Calculated properties

According to GGA-PBEsol, Na3NbS4 (P-43m) has a bulk modulus B0 of 9 GPa.